Within DFT (r2SCAN), a free-standing [10-10] NW (diameter 0.44 nm) of MoP (molybdenum phosphide) [P-6m2] (6 atoms per repeat, as Mo3P3, in a competing spin state with moments of up to 0.59 μB that sum to 0.24 μB) (remark: partly reconstructed from the ideal cut; magnetic here, unlike the bulk, perhaps spuriously) is found to have a relative energy per 6-atom cell (above its spin state with moments of up to 0.49 μB that sum to 0.79 μB) of 0.028 eV.

Within DFT (r2SCAN), a free-standing [110] NW (diameter 0.47 nm) of Al3Sc (scandium trialuminide) [Pm-3m] (6 atoms per repeat, as Al4Sc2, in a competing spin state with moments of up to 0.08 μB that sum to 0.17 μB) is found to have a relative energy per 6-atom cell (above its nonmagnetic state) of 0.009 eV.